ZrC (space group Fm-3m), pure shear stress on the (110) plane in the [1-10] direction; DFT-r2SCAN (remark: past the first instability in r2SCAN); interatomic distance of the most elongated Zr-C neighbor pair at 35% applied shear strain: 2.967 Å